Crystal; Symmetry; System; Functional; Remark; Result
tetragonal TiAgAl2; I-4m2; (100) face, 5.8 Å film; PBEsol+SOC; -; mean density of states in a window of roughly ±0.2 eV centred on EF 0.993 states/eV per atom
orthorhombic Yb5Ag3; Fmmm; Y(Yb) center (9-fold site), 1 in 20; SOGGA11; -; mean density of states in a window of roughly ±0.4 eV centred on EF 0.623 states/eV per atom
trigonal ordered Zr0.5Ti1.5CS; P3m1; Vac(Ti)^{0} center (site 3 of 3), 32-atom cell; PBEsol; -; mean density of states in a window of roughly ±0.4 eV centred on EF 0.319 states/eV per atom
cubic Cs2RbCrF6; Fm-3m; -; PBEsol; -; ΔEf -2.82 eV/atom
orthorhombic Ti2MoIr3Si3; Amm2; -; TM; -; mean density of states in a window of roughly ±0.4 eV centred on EF 0.701 states/eV per atom
TiSnS3Se; Cm; sheet, 2 layers; HSE06+D3(BJ); -; computed band-gap energy 0.38 eV
MgTi3O6; R-3; (11-20) surface, 5.2 Å film; r2SCAN+rVV10; -; E_vac − E_CBM 3.81 eV
orthorhombic AgCuSbS4; Imma; Vac(Ag)^{0} center, 28-atom cell; r2SCAN; -; mean density of states in a window of roughly ±0.4 eV centred on EF 0.371 states/eV per atom
monoclinic Ba2CaIn2Sb4; C2/m; (010) face, 10.2 Å film; HSE06; doubtful; mean density of states in a window of roughly ±0.2 eV centred on EF 0.329 states/eV per atom
HgI2; -; sheet; HSEsol; -; "computed largest Eg near the Fermi energy 2.962 eV; computed HOMO-LUMO energy gap ΔEHL 2.962 eV"
orthorhombic MgZr3Pt2PdIn2; Amm2; -; r2SCAN; -; ΔEf -0.83 eV/atom
orthorhombic Zr2CuGe4; Cmcm; (001) face, 9.4 Å film; r2SCAN; -; work function φ 4.34 eV
monoclinic BiSb2GaTe6; Cm; -; HSE06+D3; -; computed minimum vertical band gap 0.732 eV
monoclinic Li4S3OH4; Pm; -; r2SCAN; -; effective mass of electrons 0.85 mₑ
β-MoGe2; I4/mmm; As substituting for Ge, 1 in 18; HSE06; -; ΔE_sub 0.28 eV
Rb2PdSe2; Immm; Cs substituting for Rb, 1 in 16; HSE06; -; "computed largest Eg near the Fermi energy 1.798 eV; computed HOMO-LUMO energy gap ΔEHL 1.798 eV"